DFT-PBEsol run on B20 NiSi [P213], (001) surface, 9.0 Å film finished: electron work function = 4.67 eV; vs experiment: NiSi (Pnma): work function = 4.82 eV
MACE-MPA-0 (machine-learned potential) run on tetragonal LaSi2NbO8 [I-4m2, tetragonal] finished: C44 = 43.71 GPa, Hill-averaged Poisson ratio = 0.349, isotropic aggregate V_P = 7.080 km/s, transverse acoustic velocity v_T in polycrystalline form = 3.413 km/s, θ_D from elastic constants = 495.5 K
DFT-PBE run on orthorhombic MgNiF4 [Cmmm, orthorhombic] finished: a-axis lattice constant = 6.621 Å, b-axis lattice constant = 6.672 Å, c-axis lattice parameter = 3.102 Å
PET-OMat-S+D3(BJ) (machine-learned potential) run on monoclinic Ga2Al3P3As2 [Cm, monoclinic], neutral antisite As on the Al sublattice (next to 4 P), 30-site supercell, all Δμ = 0 relative to the elemental phases finished: E_form = 2.61 eV
HSE06@PBE run on trigonal tin dioxide [P3221, trigonal], (0001) slab, film thickness 12.8 Å finished: calculated min. direct gap = 2.986 eV; vs experiment: SnO2 (P42/mnm): band gap = 3.5 eV (n-type electrode)
PBE+D3 run on tin monoxide, 2D slab finished: VBM depth below vacuum = 5.28 eV
RPBE run on monoclinic Ge2SiN4 [Cc, monoclinic], neutral Si vacancy, 28-site supercell, all Δμ = 0 relative to the elemental phases (remark: doubtful: it includes the strain energy of another functional's geometry) finished: E_form = 9.18 eV
revPBE run on δ′-niobium nitride, P-for-N substitution, with 25% phosphorus finished: density of states within about 0.4 eV of the Fermi energy = 0.396 states/eV per atom